Computed values

gas-phase dissociative ionization e⁻ + ZnH(NMe2) → Zn(NMe2)⁺ + H + 2 e⁻ by CCSD(T)//ωB97X-D3(BJ) (remark: not checked against measurements) => 0 K thermochemical threshold energy 10.90 eV
dissociative (e,2e) reaction of gas-phase HfCl2(NH2) leading to neutral HfCl(NH2) and the Cl⁺ ion by PBE0-D3(BJ)//ωB97X-D3(BJ) (remark: not checked against measurements; the spin-orbit correction may lower a closed shell slightly too much) => 0 K thermochemical threshold energy 18.27 eV
gas-phase dissociative electron attachment e⁻ + WO2(OH)(OtBu) → WO2(OtBu) + OH⁻ by ωB97M-V//ωB97X-D3(BJ) (remark: not checked against measurements) => 0 K thermochemical threshold energy 3.35 eV
gas-phase dissociative electron attachment e⁻ + Mo(MeCp)(CO)2 → Mo(CO)2⁻ + MeCp by r2SCAN-D4//ωB97X-D3(BJ) (remark: not checked against measurements) => 0 K thermochemical threshold energy 2.77 eV